Simulation summary

Formula & Symmetry & Case & Functional & Calculated band gap [eV] & lab value \\
\hline
Nb$_{2}$MnFe & P4/mmm, No. 123 & - & LAK & 0.00 & - \\
Ta$_{2}$NbCN$_{2}$ & Pm, No. 6 & +2.25% uniaxial strain along [010] & r2SCAN & 0.00 & - \\
Ga$_{3}$AlSb$_{4}$ & Pmm2, No. 25 & - & mBJ & 1.08 & - \\
GaAlN$_{2}$ & P3m1, No. 156 & - & PBE & 2.89 & - \\
TiGe$_{3}$O$_{8}$ & C2/m, No. 12 & on the lattice of TiSi3O8 & HSE06 & 4.06 & - \\
carbon (C) & Fd-3m, No. 227 & +1.5% uniaxial strain along [001] & r2SCAN & 4.08 & unstrained C (diamond, Fd-3m): band gap = 5.4 eV (300 K) \\
Ni$_{4}$Co$_{4}$CN & P4/mmm, No. 123 & - & HSE06 & 0.00 & - \\
TlSe-type InGaSe$_{2}$ & - & +1.5% biaxial strain in the (110) plane, other dimensions held & HSE06 & 0.37 & - \\
InAl$_{2}$N$_{3}$ & Cmc2$_{1}$, No. 36 & - & r2SCAN & 2.78 & - \\
Ta$_{3}$NbS$_{7}$Se & P3m1, No. 156 & +3% biaxial strain in the (0001) plane, other dimensions held & r2SCAN+SOC & 0.00 & - \\
4H-carborundum & - & - & HSE03 & 2.96 & band gap = 3.2 eV (4H, 298 K) \\
HfZr$_{2}$GeO$_{8}$ & Amm2, No. 38 & at 4.5 GPa & LDA & 2.63 & - \\
CdSnSSe & R3m, No. 160 & - & PBE & 0.16 & - \\
HfTi$_{2}$Si$_{3}$ & Cmmm, No. 65 & - & r2SCAN & 0.00 & - \\
B20 CoSi & P213 & +4.5% shear strain between [001] and [110] & LDA & 0.00 & - \\
Ti$_{3}$Nb$_{2}$CN$_{4}$ & R3m, No. 160 & -2% uniaxial strain along [0001] & PBE & 0.00 & - \\
wurtzite aluminium arsenide & - & - & GW (G₀W₀@PBE) & 2.41 & AlAs (F-43m): band gap = 2.16 eV (298 K) \\
zinc monoselenide (ZnSe) & P4/nmm, No. 129 & - & PBE0 & 2.96 & ZnSe (F-43m): band gap = 2.71 eV (298 K) \\
WPtSe$_{2}$Te$_{2}$ & P3m1, No. 156 & - & rev-vdW-DF2 & 0.00 & - \\
antifluorite dipotassium monosulfide & - & - & GW (G₀W₀@PBE) & 4.08 & - \\
Co6Pd & P-3m1 & +0.75% biaxial strain in the (0001) plane & PBEsol & 0.00 & - \\
HfZrSeS$_{3}$O$_{2}$ & - & nanosheet, -2% biaxial strain in its plane & HSEsol & 1.92 & - \\
diindium trioxide (In$_{2}$O$_{3}$) & P-3m1, No. 164 & on the lattice of Gd2O3 & LDA & 0.00 & unstrained In2O3 (Ia-3): band gap = 2.7 eV (300 K, indirect) \\
ReMo3S8 & No. 44 & - & vdW-DF2 & 0.00 & - \\
willemite-II trisilicon tetranitride & - & at 6 GPa & GFN1-xTB (tight binding) & 4.68 & Si3N4 (amorphous) at ambient pressure: band gap = 5.0 eV (approximate value) \\
Ge$_{5}$Si$_{3}$C$_{2}$ & R3m, No. 160 & +1.5% biaxial strain in the (0001) plane & PBEsol & 0.00 & - \\
Zn$_{2}$SSe & P6$_{3}$mc, No. 186 & - & PBEsol0 & 3.01 & - \\
In2Ga5AlN8 & P3m1 & -0.8% biaxial strain in the (0001) plane & PBE & 0.55 & - \\
hexagonal yttrium sesquioxide & P-3m1, No. 164 & on the lattice of Gd2O3 & PBEsol & 3.98 & unstrained Y2O3 (Ia-3): band gap = 5.7 eV \\
InGaAlP$_{3}$ & P3m1, No. 156 & +3.6% shear strain between [1-100] and [0001] & HSE06@PBE & 1.71 & - \\
NaNbO$_{2}$S & P4/mmm, No. 123 & at 5 GPa & BLYP & 0.86 & - \\
BaSrMn2O6 & P-6m2 & spins ferromagnetic & PBE & 0.27 & - \\